Calculated properties

monoclinic Ba₃Au₂Ge₄ in No. 12, neutral He interstitial (Heᵢ), 27-atom cell
functional: PBEsol
density of states within about 0.4 eV of the Fermi level: 0.488 states/eV per atom

AgS2 in Fmmm, Cu substituting for Ag, 1 in 10
functional: HSE06+D3(BJ)
density of states within about 0.4 eV of the Fermi level: 0.109 states/eV per atom

orthorhombic MgZn₂Te₃ in No. 20, (110) surface, 11.8 Å film
functional: HSE06
calculated band gap: 2.81 eV

TeSe₂, sheet
functional: PBEsol
electron affinity: 5.09 eV

orthorhombic Ni₄AlGe in No. 26, substitutional In impurity at the Al site (In(Al)), 1 in 4
functional: r2SCAN
lattice constant a: 3.794 Å
lattice constant b: 7.349 Å
lattice constant c: 5.011 Å
mean distance from the doped site to its 10 nearest neighbours: 2.567 Å
change in volume per atom: 2.751 %

hexagonal FePt₃ in No. 194, neutral H interstitial (Hᵢ), 24-atom cell, Pt-rich
functional: vdW-DF2
remark: doubtful: it includes the strain energy of another functional's geometry
defect formation energy: 1.34 eV

Ca3SnPb2Hg3O6Cl6 in Cm
functional: PBEsol+D3(BJ)
remark: doubtful: it includes the strain energy of another functional's geometry
energy of mixing from CaPbHgO2Cl2 and CaSnHgO2Cl2 in the Cm structure: -3.066 meV/atom

orthorhombic BaYb₂NiO₅ in No. 71, (100) surface, 7.4 Å film
functional: optPBE-vdW
remark: doubtful: the cells may be in different spin or electronic states, so their differences needn't come from the stated change; 4f levels left out
electron affinity: 2.68 eV

clinopyroxene CaZnGe₂O₆, (001) surface, 5.2 Å film
functional: PBEsol
remark: doubtful: this method may have relaxed the cell to another structure than the given one
electron affinity: 4.18 eV

Mg3ZnHgSTe4 in Cm
functional: PBEsol
mean distance from Zn to its 4 nearest neighbours: 2.581 Å
mean distance from Hg to its 4 nearest neighbours: 2.767 Å

orthorhombic ZrTa₂MoS₈ in No. 25, neutral S vacancy (V(S)) (next to 2 Mo and 1 Ta), 24-atom cell
functional: r2SCAN+rVV10
spin polarisation near the Fermi level: 9.56 %
largest spin moment on one atom: 0.381 μB

orthorhombic Rh₅In₆ in No. 71, substitutional Pb impurity at the In site (Pb(In)) (12-fold site), 16.7% Pb
functional: MS-PBEl
density of states within about 0.4 eV of the Fermi level: 0.468 states/eV per atom

triclinic TaMo₄Se₁₀ in No. 1, sheet, 2 layers
functional: r2SCAN
work function: 5.61 eV

AuAlClBr₃, substitutional I impurity at the Br site (I(Br)) (site 2 of 3) in a sheet, 1 in 18
functional: PBEsol
remark: doubtful
electron affinity: 3.44 eV

cubic Ir₂ZnGa in No. 225, substitutional Ge impurity at the Ga site (Ge(Ga)), 1 in 8
functional: mBEEF
remark: doubtful: it includes the strain energy of another functional's geometry
substitution energy: 0.22 eV

tetragonal WSi in No. 129, substitutional Bi impurity at the Si site (Bi(Si)), 1 in 16
functional: PBEsol
substitution energy: 4.08 eV